a-SiO2 (4.1 OH/nm²), reaction O-H* + RuO4 → O-RuO3(OH)* at a full inhibitor layer of butylphosphonic acid (bound by BuPO3H2 + OH* → PC4H10O3* + H2O; 3.4 per nm²), 1.45 nm² cell | optB88-vdW//r2SCAN+rVV10 (remark: not checked against measurements; one patch of a glass that a learned potential made; the slab has a lower form) | ΔE_TS (vs. separated reactants): 1.37 eV | E_a from the adsorbed state: 2.11 eV | increase in TS energy caused by the inhibitor, relative to the uninhibited surface, each at its best site: 0.83 eV | energy change of reaction from isolated reactants to adsorbed products: 1.38 eV
a free-standing (010) film of 2 cation layers cut from polar orthorhombic (Pca21) ZrO2, polar axis c, with 2 H2O taken up on each face per 27 Å² cell | one-shot HSE06 on r2SCAN+rVV10 orbitals and geometries (remark: not checked against measurements; sensitive to the arrangement of H; the k-mesh can miss a band edge) | mean IE of the two faces: 8.08 eV | electron affinity averaged over both surfaces: 1.64 eV | computed band-gap energy (counting any surface states): 6.4 eV
gas-phase reaction SiH3OCH(CH3)2 → SiH3OCHCH3 + CH3 | r2SCAN-D4//PBE0-D3(BJ) (remark: not checked against measurements) | molar reaction enthalpy at 298 K: 325.9 kJ/mol
the reaction RuOF* → RuO* + F* on Ru(0001) precovered with 7.9 O per nm², 1.02 nm² cell | r2SCAN+rVV10//rev-vdW-DF2 (remark: this method puts whole depositions too far uphill) | energy change of the surface reaction, each species adsorbed on its own: 1.09 eV
amorphous indium-zinc oxide (1:5 In:Zn), O atom (bonded to 3 Zn; 3.88 Å from the defect) at an O vacancy (charge +2; the missing O was bonded to 4 Zn; nearest metals Zn at 1.9 Å, Zn at 2.3 Å, Zn at 2.3 Å, Zn at 2.6 Å and Zn at 3.1 Å) | r²SCAN (remark: such values missed their lab check; a learned potential made the glass) | electric quadrupole coupling constant C_Q of the O-17 nucleus: 3.81 MHz | EFG asymmetry parameter η: 0.42
amorphous indium-zinc oxide (2:1 In:Zn), O atom (bonded to 3 In and 1 Zn; 3.26 Å from the defect) at an O vacancy holding one H (charge +1; as H on metal; the missing O was bonded to 4 In; nearest metals In at 2.1 Å, In at 2.2 Å, In at 2.6 Å, In at 3.0 Å and In at 3.5 Å) | r²SCAN (remark: such values missed their lab check; a learned potential made the glass; the sign means little, as η is near 1) | electric quadrupole coupling constant C_Q of the O-17 nucleus: 3.36 MHz | EFG asymmetry parameter η: 0.91
asymmetric [111] tilt grain boundary in fcc Cu with misorientation angle 38.2° and boundary planes (0 1 -1)/(-5 8 -3) | LAK + Landauer transport (remark: the same calculation in r2SCAN missed its lab check) | RA: 0.193 fΩ m² | ⟨R⟩ for electrons impinging from the (0 1 -1) grain: 19.4 % | ⟨R⟩ for electrons impinging from the (-5 8 -3) grain: 16.9 % | areal Landauer conductance: 0.9416 ×10¹⁵ S/m²
c-elemental silicon, aluminum–nitrogen complex (Al_{Si}–N_{Si}), charge -1, spin 1/2, about Cs symmetry, nucleus: Si with 4 Si at 2.33 to 2.35 Å, 2.33 Å from the atom with the most spin | HSE06 (remark: the isotropic part lacks core polarization) | isotropic hyperfine constant a(²⁹Si): 10.5 MHz | ²⁹Si dipolar hyperfine coupling T (A∥ = a_iso + 2T): -0.99 MHz
a 3-atom Co cluster on 4H-SiC(0001), with one H on each top Si atom, lowest form found, including any reaction with the surface | r2SCAN+rVV10 (remark: it reacts with the surface, and a lower structure may well be missing) | shortest Co-Co bond length in the cluster: 2.57 Å | shortest bond length to surface H: 1.74 Å | total Bader charge of the cluster: 0.33 e | net spin magnetisation of the cluster by Hirshfeld partitioning: 3.1 Bohr magnetons | adhesion energy relative to the free cluster frozen in its supported geometry (positive = bound): 4.99 eV
amorphous indium-zinc oxide (1:3 In:Zn), O atom (bonded to 4 Zn at 1.94 to 2.07 Å), defect-free, quenched sample 2 | LAK on r2SCAN geometries (remark: such values missed their lab check; a learned potential made the glass) | electric quadrupole coupling constant C_Q of the O-17 nucleus: -3.46 MHz
sinoite (disilicon dinitride oxide), calcium atom occupying a silicon lattice site | DD-RSH-CAM (remark: the host's gap may be too wide) | ε(-/2-) − E_v: 3.41 eV | E_c − ε(-/2-): 4.70 eV
Al(111)/w-Al0.67Sc0.33N(0001)/Al(111) capacitor in short circuit, 8 cation planes thick, ordered alloy with zigzag chains of the rarer cation, fcc Al strained to fit the film, abrupt single-domain model, with 2/3 N added for each outermost cation at its top interface, polarized away from the top interface, at the interface that the polarization points toward | r2SCAN+rVV10 (remark: not checked against measurements; an electrode reconstructed) | number of film-to-electrode Al–Al contacts, normalised by interface area: 3.6 per nm² | shortest interatomic distance between aluminum in the film and aluminum in the electrode: 2.74 Å | mean Al–Al contact length across the film/electrode interface: 2.74 Å | density of atomic contacts across the interface between film-side Sc and electrode-side Al: 10.9 per nm² | smallest interatomic separation between film-side Sc and electrode-side Al: 3.06 Å | average Sc–Al contact length (Sc in the film, Al in the electrode): 3.12 Å